DFT results

* Cu2Ni3Ge2 (10-11) [R-3m], 10.1 Å film: DFT-r2SCAN γ_surf 1.86 J m-2
* BaPtAl2 [Cmcm], neutral Al-on-Pt antisite, 32-atom cell: DFT-HSE06 electronic DOS in a window of about ±0.4 eV centered on the Fermi energy 0.435 states/eV per atom